Calculated properties

compound; system; functional; remark; result
wurtzite ZnO with 50% Be on the cation sublattice; stress-free, one quasi-random Zn24Be24O48 cell, single domain; PBEsol; "the same calculation in r2SCAN+rVV10 missed its lab check; functionals disagree widely"; "d33 piezoelectric coefficient 4.6 pm/V; effective piezoelectric coefficient d33,f of a clamped film along c 2.55 pm/V"
polar orthorhombic (Pca21) Hf0.5Zr0.5O2 with W on 12.5% of the cation sites and compensating vacancies on 6.25% of the cation sites; stress-free, one quasi-random Zr14Hf12W4O64 cell, single domain, axis 1 the long one and 3 along the polarization as counted from fluorite; PBEsol; "not checked against measurements; the polar phase is strongly distorted; uncertain, as one strain is very soft; functionals disagree widely"; d33 piezoelectric coefficient -1.9 pm/V
Pca2₁ Hf₀.₅Zr₀.₅O₂ with 12.5% Y on cation sites, compensated by vacancies on 3.12% of O sites; stress-free, one quasi-random Hf14Zr14Y4O62 cell, single domain, axis 1 the long one and 3 along the polarization as counted from fluorite; HSE06; "not checked against measurements; functionals disagree widely"; "d33 piezoelectric coefficient -0.3 pm/V; effective piezoelectric coefficient d33,f of a clamped film along c -0.87 pm/V"
Sr/W co-substituted Pca2₁ ZrO₂ (Sr on 3.12% of cation sites, W on 3.12% of cation sites); stress-free, one quasi-random Zr30SrWO64 cell, single domain, axis 1 the long one and 3 along the polarization as counted from fluorite; r2SCAN+rVV10; not checked against measurements; "d33 piezoelectric coefficient -3.1 pm/V; d31 piezoelectric coefficient -4.8 pm/V; d32 piezoelectric coefficient -2.7 pm/V; d15 piezoelectric coefficient -3.6 pm/V; d24 piezoelectric coefficient 9.2 pm/V; effective piezoelectric coefficient d33,f of a clamped film along c -5.35 pm/V"
polar orthorhombic (Pca21) HfO2 with Sm on 12.5% of the cation sites and compensating vacancies on 3.12% of the O sites; stress-free, one quasi-random Hf28Sm4O62 cell, single domain, axis 1 the long one and 3 along the polarization as counted from fluorite; r2SCAN+rVV10; not checked against measurements; "d33 piezoelectric coefficient -1.6 pm/V; d31 piezoelectric coefficient 1.6 pm/V; d32 piezoelectric coefficient -3.0 pm/V; d15 piezoelectric coefficient 4.0 pm/V; d24 piezoelectric coefficient 8.2 pm/V; effective piezoelectric coefficient d33,f of a clamped film along c -2.17 pm/V"
orthorhombic Pca2_1 Hf₀.₅Zr₀.₅O₂:La (6.25% of cation sites) with compensating vacancies on 1.56% and additional uncompensated vacancies on 1.56% of the O sites; stress-free, one quasi-random Hf15Zr15La2O62 cell, single domain, axis 1 the long one and 3 along the polarization as counted from fluorite; PBEsol; "not checked against measurements; the gap is narrow, which makes responses unsure"; "d33 piezoelectric coefficient -3.1 pm/V; d31 piezoelectric coefficient -2.1 pm/V; d32 piezoelectric coefficient -3.0 pm/V; d15 piezoelectric coefficient -3.5 pm/V; d24 piezoelectric coefficient 7.8 pm/V; effective piezoelectric coefficient d33,f of a clamped film along c -4.77 pm/V"
wurtzite Al₀.₈₃Sc₀.₁₇N with 4.17% La on the cation sublattice; stress-free, one quasi-random Al38Sc8La2N48 cell, single domain; LDA; the same calculation in r2SCAN+rVV10 missed its lab check; "d33 piezoelectric coefficient 12.3 pm/V; d31 piezoelectric coefficient -4.9 pm/V; d15 piezoelectric coefficient -4.7 pm/V; effective piezoelectric coefficient d33,f of a clamped film along c 7.59 pm/V"
Hf₀.₅Zr₀.₅O₂ (polar orthorhombic, Pca2_1) co-doped with Al on 12.5% and Ce on 6.25% of cation sites, with charge-compensating vacancies on 3.12% of the O sublattice; stress-free, one quasi-random Hf13Zr13Al4Ce2O62 cell, single domain, axis 1 the long one and 3 along the polarization as counted from fluorite; r2SCAN; "not checked against measurements; the polar phase is strongly distorted; uncertain, as one strain is very soft"; "d33 piezoelectric coefficient -3.0 pm/V; d31 piezoelectric coefficient -5.9 pm/V; d32 piezoelectric coefficient -5.6 pm/V; d15 piezoelectric coefficient -3.7 pm/V; d24 piezoelectric coefficient 13.1 pm/V"
hexagonal wurtzite AlN with a cation-site Ca fraction of 2.08% and an anion-site O fraction of 2.08%; stress-free, one quasi-random Al47CaN47O cell, single domain; r2SCAN; the same calculation in r2SCAN+rVV10 missed its lab check; "d33 piezoelectric coefficient 5.4 pm/V; d31 piezoelectric coefficient -2.2 pm/V; d15 piezoelectric coefficient -2.6 pm/V; effective piezoelectric coefficient d33,f of a clamped film along c 4.11 pm/V"
wurtzite GaN with compensating vacancies on 4.17% of the cation sites and compensating vacancies on 4.17% of the N sites; stress-free, Ga46N46 cell, single domain; PBEsol; not checked against measurements; "d33 piezoelectric coefficient 2.9 pm/V; d31 piezoelectric coefficient -2.3 pm/V; d15 piezoelectric coefficient -3.9 pm/V; effective piezoelectric coefficient d33,f of a clamped film along c 1.68 pm/V"
wurtzite GaN with Y on 25% of the cation sites; stress-free, one quasi-random Ga36Y12N48 cell, single domain; LDA; the same calculation in r2SCAN+rVV10 missed its lab check; "d33 piezoelectric coefficient 12.5 pm/V; d31 piezoelectric coefficient -5.5 pm/V; d15 piezoelectric coefficient -5.4 pm/V; effective piezoelectric coefficient d33,f of a clamped film along c 7.14 pm/V"
Pca2₁ Hf₀.₅Zr₀.₅O₂ with 6.25% Sc on cation sites, compensated by vacancies on 1.56% of O sites; stress-free, one quasi-random Hf15Zr15Sc2O63 cell, single domain, axis 1 the long one and 3 along the polarization as counted from fluorite; r2SCAN; not checked against measurements; "d33 piezoelectric coefficient -1.4 pm/V; d31 piezoelectric coefficient -3.1 pm/V; d32 piezoelectric coefficient -2.3 pm/V; d15 piezoelectric coefficient -3.0 pm/V; d24 piezoelectric coefficient 7.8 pm/V; effective piezoelectric coefficient d33,f of a clamped film along c -2.98 pm/V"
Zn-Zr co-doped wurtzite AlN with 25% Zn and 25% Zr on the cation sites; stress-free, one quasi-random Al24Zn12Zr12N48 cell, single domain; PBEsol; the same calculation in r2SCAN+rVV10 missed its lab check; "d33 piezoelectric coefficient 28.2 pm/V; d31 piezoelectric coefficient -10.2 pm/V; d15 piezoelectric coefficient -3.9 pm/V; effective piezoelectric coefficient d33,f of a clamped film along c 15.07 pm/V"
wurtzite Ga₀.₇₅Sc₀.₂₅N with 2.08% Gd on the cation sublattice; stress-free, one quasi-random Ga35Sc12GdN48 cell, single domain; HSE06; the same calculation in r2SCAN+rVV10 missed its lab check; "d33 piezoelectric coefficient 8.9 pm/V; d31 piezoelectric coefficient -3.6 pm/V; d15 piezoelectric coefficient -3.3 pm/V; effective piezoelectric coefficient d33,f of a clamped film along c 5.76 pm/V"
o-ZrO₂:Si (Pca2₁, 6.25% of cations) with the dopants filling successive neighbouring cation planes stacked along [010]; stress-free, Zr30Si2O64 cell, single domain, axis 1 the long one and 3 along the polarization as counted from fluorite; r2SCAN; not checked against measurements; "d33 piezoelectric coefficient -4.3 pm/V; d31 piezoelectric coefficient -4.4 pm/V; d32 piezoelectric coefficient -1.1 pm/V; d15 piezoelectric coefficient -6.5 pm/V; d24 piezoelectric coefficient 21.9 pm/V; effective piezoelectric coefficient d33,f of a clamped film along c -5.81 pm/V"
Zn₀.₆₇Mg₀.₃₃O (wurtzite), Zr content 4.17% of cation sites, compensating cation vacancies 4.17% of cation sites; stress-free, one quasi-random Zn28Mg16Zr2O48 cell, single domain; r2SCAN; the same calculation in r2SCAN+rVV10 missed its lab check; "d33 piezoelectric coefficient 28.0 pm/V; d31 piezoelectric coefficient -10.6 pm/V; d15 piezoelectric coefficient -8.0 pm/V; effective piezoelectric coefficient d33,f of a clamped film along c 12.36 pm/V"
wurtzite AlN with Ca on 16.7% of the cation sites and Si on 16.7% of the cation sites; stress-free, one quasi-random Al32Ca8Si8N48 cell, single domain; LDA; "the same calculation in r2SCAN+rVV10 missed its lab check; functionals disagree widely"; "d33 piezoelectric coefficient 6.8 pm/V; effective piezoelectric coefficient d33,f of a clamped film along c 4.54 pm/V"
wurtzite GaN with substitutional Be on 6.25% of cations, charge-compensated by N vacancies on 2.08% of the N sublattice; stress-free, one quasi-random Ga45Be3N47 cell, single domain; r2SCAN+rVV10; this method missed its lab check; "d33 piezoelectric coefficient 2.8 pm/V; d31 piezoelectric coefficient -1.4 pm/V; d15 piezoelectric coefficient -3.1 pm/V; effective piezoelectric coefficient d33,f of a clamped film along c 2.07 pm/V"
Be-Zr co-doped wurtzite GaN with 8.33% Be and 8.33% Zr on the cation sites; stress-free, one quasi-random Ga40Be4Zr4N48 cell, single domain; r2SCAN+rVV10; this method missed its lab check; "d33 piezoelectric coefficient 4.3 pm/V; d31 piezoelectric coefficient -2.0 pm/V; d15 piezoelectric coefficient -3.3 pm/V; effective piezoelectric coefficient d33,f of a clamped film along c 3.05 pm/V"
Li-Zr co-doped wurtzite GaN with 2.08% Li and 4.17% Zr on the cation sites; stress-free, one quasi-random Ga45Zr2LiN48 cell, single domain; PBEsol; the same calculation in r2SCAN+rVV10 missed its lab check; "d33 piezoelectric coefficient 3.8 pm/V; d31 piezoelectric coefficient -1.8 pm/V; d15 piezoelectric coefficient -3.4 pm/V; effective piezoelectric coefficient d33,f of a clamped film along c 2.71 pm/V"
wurtzite polymorph of Al₀.₆₇Sc₀.₃₃N with 2.08 vacancies per 100 cation sites charge-balanced by 2.08 vacancies per 100 N sites; stress-free, one quasi-random Al31Sc16N47 cell, single domain; r2SCAN+rVV10; -; "d33 piezoelectric coefficient 27.4 pm/V; d31 piezoelectric coefficient -9.4 pm/V; d15 piezoelectric coefficient -2.2 pm/V; effective piezoelectric coefficient d33,f of a clamped film along c 14.46 pm/V"
wurtzite AlN with 8.33% Lu on the cation sublattice; stress-free, one quasi-random Al44Lu4N48 cell, single domain; LDA; the same calculation in r2SCAN+rVV10 missed its lab check; "d33 piezoelectric coefficient 8.5 pm/V; d31 piezoelectric coefficient -3.5 pm/V; d15 piezoelectric coefficient -3.2 pm/V; effective piezoelectric coefficient d33,f of a clamped film along c 5.84 pm/V"
wurtzite AlN with Gd on 4.17% of the cation sites; stress-free, one quasi-random Al46Gd2N48 cell, single domain; PBEsol; the same calculation in r2SCAN+rVV10 missed its lab check; "d33 piezoelectric coefficient 6.9 pm/V; d31 piezoelectric coefficient -2.9 pm/V; d15 piezoelectric coefficient -3.6 pm/V; effective piezoelectric coefficient d33,f of a clamped film along c 4.93 pm/V"
wurtzite AlN with Mg on 4.17% of the cation sites and Ta on 2.08% of the cation sites; stress-free, one quasi-random Al45Mg2TaN48 cell, single domain; LDA; the same calculation in r2SCAN+rVV10 missed its lab check; "d33 piezoelectric coefficient 7.2 pm/V; d31 piezoelectric coefficient -2.9 pm/V; d15 piezoelectric coefficient -3.2 pm/V; effective piezoelectric coefficient d33,f of a clamped film along c 5.22 pm/V"
wurtzite Al0.67Sc0.33N with Ga on 16.7% of the cation sites; stress-free, one quasi-random Al24Sc16Ga8N48 cell, single domain; r2SCAN+rVV10; this method missed its lab check; "d33 piezoelectric coefficient 19.5 pm/V; d31 piezoelectric coefficient -7.2 pm/V; d15 piezoelectric coefficient -2.6 pm/V; effective piezoelectric coefficient d33,f of a clamped film along c 10.79 pm/V"
In-Y co-doped wurtzite AlN with 8.33% In and 8.33% Y on the cation sites; stress-free, one quasi-random Al40In4Y4N48 cell, single domain; LDA; the same calculation in r2SCAN+rVV10 missed its lab check; "d33 piezoelectric coefficient 7.7 pm/V; d31 piezoelectric coefficient -3.3 pm/V; d15 piezoelectric coefficient -4.4 pm/V; effective piezoelectric coefficient d33,f of a clamped film along c 5.28 pm/V"
wurtzite ZnO with 33.3% Ca on the cation sublattice; stress-free, one quasi-random Zn32Ca16O48 cell, single domain; PBEsol; the same calculation in r2SCAN+rVV10 missed its lab check; "d33 piezoelectric coefficient 46.6 pm/V; d31 piezoelectric coefficient -19.3 pm/V; d15 piezoelectric coefficient -12.4 pm/V; effective piezoelectric coefficient d33,f of a clamped film along c 15.46 pm/V"
Be-Sn co-doped wurtzite AlN with 4.17% Be and 4.17% Sn on the cation sites; stress-free, one quasi-random Al44Be2Sn2N48 cell, single domain; HSE06; the same calculation in r2SCAN+rVV10 missed its lab check; "d33 piezoelectric coefficient 5.3 pm/V; d31 piezoelectric coefficient -2.2 pm/V; d15 piezoelectric coefficient -2.6 pm/V; effective piezoelectric coefficient d33,f of a clamped film along c 4.07 pm/V"
polar orthorhombic (Pca21) ZrO2 with Ba on 3.12% of the cation sites and Nb on 6.25% of the cation sites; stress-free, one quasi-random Zr29Nb2BaO64 cell, single domain, axis 1 the long one and 3 along the polarization as counted from fluorite; LDA; not checked against measurements; "d33 piezoelectric coefficient -4.0 pm/V; d31 piezoelectric coefficient -1.6 pm/V; d32 piezoelectric coefficient -2.9 pm/V; d15 piezoelectric coefficient -1.9 pm/V; d24 piezoelectric coefficient 10.7 pm/V; effective piezoelectric coefficient d33,f of a clamped film along c -5.66 pm/V"
wurtzite GaN with Ti on 12.5% of the cation sites and compensating vacancies on 4.17% of the cation sites; stress-free, one quasi-random Ga40Ti6N48 cell, single domain; LDA; the same calculation in r2SCAN+rVV10 missed its lab check; "d33 piezoelectric coefficient 4.4 pm/V; d31 piezoelectric coefficient -1.8 pm/V; d15 piezoelectric coefficient -3.2 pm/V; effective piezoelectric coefficient d33,f of a clamped film along c 3.18 pm/V"
Mg-Zr co-doped wurtzite AlN with 8.33% Mg and 8.33% Zr on the cation sites; stress-free, one quasi-random Al40Mg4Zr4N48 cell, single domain; r2SCAN+rVV10; this method missed its lab check; "d33 piezoelectric coefficient 9.0 pm/V; d31 piezoelectric coefficient -3.5 pm/V; d15 piezoelectric coefficient -3.0 pm/V; effective piezoelectric coefficient d33,f of a clamped film along c 6.31 pm/V"
wurtzite Al₀.₇₅Sc₀.₂₅N with 8.33% Gd on the cation sublattice; stress-free, one quasi-random Al32Sc12Gd4N48 cell, single domain; HSE06; the same calculation in r2SCAN+rVV10 missed its lab check; "d33 piezoelectric coefficient 17.9 pm/V; d31 piezoelectric coefficient -6.8 pm/V; d15 piezoelectric coefficient -3.2 pm/V; effective piezoelectric coefficient d33,f of a clamped film along c 10.31 pm/V"